V_O defect in the interface region of a-ZrO2 on a-Al2O3, 1.8 Å into the amorphous ZrO2 from interface 1 | HISS (remark: one site in one model; the glass itself may hold the carrier; the same calculation in HSE06 missed its lab check) | transition level above valence band of amorphous ZrO2 (+1/0) 5.28 eV